Mg2IrZn2 in C2/c; r2SCAN; mean Bader basin volume (Mg) 5.9 Å³; mean Bader basin volume (Ir) 30.7 Å³; mean Bader basin volume (Zn) 17.6 Å³
Li2C2N8·2H2O in P-1; r2SCAN+rVV10; mean Bader basin volume (Li) 3.2 Å³; mean Bader basin volume (C) 6.1 Å³; mean Bader basin volume (O) 19.9 Å³; mean Bader basin volume (N) 13.3 Å³; mean Bader basin volume (H) 1.8 Å³